{"compound": "defect complex of Al_Ga and H near the interface of amorphous Al₂O₃ on amorphous InGaZnO₄", "system": "6.3 Å deep in a-InGaZnO₄, measured from interface 1", "method": "HSE06", "remark": "one site in one model; shallow levels aren't counted; includes a wider rearrangement of the stack", "charge state stable throughout the band gap of amorphous InGaZnO₄ [e]": 1}
{"compound": "an O vacancy with 2 La in place of 2 Hf beside it near the interface of amorphous HfO2 on amorphous InGaZnO4", "system": "0.0 Å into the amorphous HfO2 from interface 1", "method": "r2SCAN", "remark": "one site in one model; shallow levels aren't counted; includes a wider rearrangement of the stack", "charge state stable throughout the band gap of amorphous InGaZnO₄ [e]": 0.00}
{"compound": "V_O–H complex near the a-SiO₂/a-InGaZnO₄ interface", "system": "0.7 Å deep in a-InGaZnO₄, measured from interface 2", "method": "r2SCAN", "remark": "one site in one model; shallow levels aren't counted; the passivant doesn't stay bonded at the defect; includes a wider rearrangement of the stack; its depth differs with its charge", "charge state stable throughout the band gap of amorphous InGaZnO₄ [e]": 3}